Simulation summary

[SevenNet-l3i5 (machine-learned potential)] Zr2ScAg (space group Pmm2, no. 25): lowest optical phonon at the zone centre (negative if imaginary) = 85.31 cm⁻¹
[hybrid DFT (HSE06)] CoBaAsO6 (space group P312, no. 149) (remark: without LO-TO splitting): highest zone-center phonon = 736 cm⁻¹
[hybrid DFT (HSE06)] HfIr2Si2 (space group I4/mmm): computed band gap = 0.0 eV
[DFT (r2SCAN)] ZnMnNiSr (space group R3m, no. 160): magnetic moment = 1.1 μB per atom
[PET-OMat-S (machine-learned potential)] GaYN2 (space group P3m1, no. 156), on the lattice of YAlN2: bulk modulus = 135 GPa
[DFT (r2SCAN)] SnAlNaTe2Se2 (space group C2, no. 5): volume = 33 Å³ per atom
[hybrid DFT (HSE06)] NiB2 (space group Pmmn, no. 59): computed band gap = 0.0 eV
[DFT (PBEsol)] SrIn2I4 (space group C2/m), at 4 GPa: computed smallest direct gap = 1.591 eV